Simulation summary

* amorphous indium-zinc oxide (5:1 In:Zn), In atom (bonded to 5 O; to 6 O without the defect; 3.68 Å from the defect) at interstitial H (charge -1; as H on metal; nearest metals In at 1.9 Å, In at 2.0 Å, In at 2.9 Å, In at 3.1 Å and In at 3.3 Å): LAK on r²SCAN geometries (remark: such values missed their lab check, which had only other elements; a learned potential made the glass; usually not the lowest form at this charge; includes a lasting rearrangement of the glass) indium-115 quadrupolar coupling C_Q 347 MHz
* amorphous In-Ga-Zn oxide (In:Ga:Zn = 3:2:1), In atom (bonded to 4 O and 1 H; to 5 O without the defect; 1.87 Å from the defect) at interstitial H (charge -1; as H on metal; nearest metals In at 1.8 Å, In at 1.9 Å, In at 2.7 Å, In at 3.0 Å and Zn at 3.2 Å): DFT-r2SCAN (remark: such values missed their lab check, which had only other elements; a learned potential made the glass; usually not the lowest form at this charge) indium-115 quadrupolar coupling C_Q 304 MHz, asymmetry parameter η of the electric field gradient tensor 0.72